Simulation summary

[harmonic transition-state theory on optB88-vdW//rev-vdW-DF2] reaction Rh(cod)(Cp)* + H* → Rh(cod)* + CpH* on Rh(111) precovered with 10.2 H per nm², 1.57 nm² cell, cod: 1,5-cyclooctadiene (remark: the same calculation in rev-vdW-DF2 missed its lab check on clean surfaces' barriers; a lower path may have been missed; only an estimate, as no saddle converged; may be too fast, as any rise to the separated fragments isn't counted): log10 of the forward rate constant in site⁻¹ s⁻¹ at 200 °C and unit coverages = 3.4, log10 of the forward rate constant in site⁻¹ s⁻¹ at 300 °C and unit coverages = 5.0, log10 of the forward rate constant in site⁻¹ s⁻¹ at 400 °C and unit coverages = 6.1
[PBEsol ΔSCF on r2SCAN+rVV10 geometries] NH2/H-terminated AlN(10-10) (one NH2 on each top-layer Al, one H on each top-layer N), O atom (in C3H10AlN2O; bonded to C and Al; accepting 2 H bonds from N) of the adsorbed product of the step N-AlMe(OiPr)* + N2H4 → N-Al(OiPr)(NHNH2)* + CH4 (earlier: AlMe2(OiPr) monomer binds at N-H and loses Me as CH4), adsorbate coverage of 1.08 per nm² (remark: not checked against measurements; the product may have lower forms): O 1s binding energy shift relative to O bonded to C and Al in gas-phase AlMe2(OiPr) = -1.66 eV
[HSE06 ΔSCF on r2SCAN geometries] amorphous oxide of Ga and Zn in the atomic ratio 5:1, O atom (of those within 4 Å) whose 1s level changes most at interstitial H (charge -1) (remark: not checked against measurements; a learned potential made the glass; without the cell's charged background, about 0.2 eV higher per unit of positive charge; some sites include a lasting rearrangement of the glass; most sites probably have a lower form): mean shift in O 1s core-electron binding energy (ΔCEBE) across 32 sites, measured from the oxygen average in the defect-free film = -0.50 eV, Eb(O 1s, lowest of 32 sites) − Eb(O 1s, defect-free film mean) = -1.45 eV, highest of 32 site-resolved oxygen 1s binding-energy shifts, with the oxygen mean in the defect-free film taken as zero = 0.83 eV, mean O 1s binding-energy shift of the 8 sites coordinated by 2 Ga and 1 Zn, referenced to the mean for O in the defect-free film = -0.76 eV, average O 1s chemical shift for oxygen bonded to 3 Ga (18 sites, relative to the mean oxygen binding energy in the defect-free film) = -0.35 eV, mean O 1s binding-energy shift of the 4 sites coordinated by 3 Ga and 1 Zn, referenced to the mean for O in the defect-free film = -0.27 eV
[transition-state theory on r2SCAN+rVV10] a single Pt adatom at an A step (with a square microfacet) of Os(0001) (remark: this method missed its lab check on barriers): per-path rate constant for interlayer hopping down the step at 25 °C = 91000 s⁻¹, per-path rate constant for interlayer hopping down the step at 100 °C = 2.6e+06 s⁻¹, per-path rate constant for interlayer hopping down the step at 250 °C = 1.2e+08 s⁻¹, per-path rate constant for interlayer hopping down the step at 400 °C = 1e+09 s⁻¹